Calculated properties

| crystal | functional | remark | log10 of the reverse reaction rate per site in s⁻¹ at unit coverages and 300 °C | log10 of the reaction probability per gas-surface collision at 300 °C |
|---|---|---|---|---|
| dissociation of adsorbed SiHF₃ into adsorbed SiHF₂ and F on Mo(110) | harmonic transition-state theory on RPBE//rev-vdW-DF2 | the path may rise further; it probably has a faster way to split; only an estimate, as no saddle converged | 5.5 | -4.4 |